DFT results

[HSE06 ΔSCF on r²SCAN+rVV10 geometries] α-cristobalite SiO2(101) surface with 4.9 single silanol groups per nm², O atom (in C3H10HfNO2; bonded to H and Hf; accepting an H bond from O; one of 2 alike) of the adsorbed product of the step O-Hf(NEtMe)2(OH)* + H2O → O-Hf(NEtMe)(OH)2* + HNEtMe (earlier: Hf(NEtMe)4 binds at O-H and loses NEtMe as HNEtMe, then H2O replaces the grafted group's NEtMe with OH, releasing HNEtMe), areal coverage of 0.61 per square nanometer (remark: its lab check passed, but had no case like this; the product may have lower forms): O 1s XPS peak position on a binding-energy scale zeroed at the adsorbate-free surface's vacuum level and calibrated with one measured line = 537.63 eV, O 1s binding energy shift relative to the substrate peak = -0.32 eV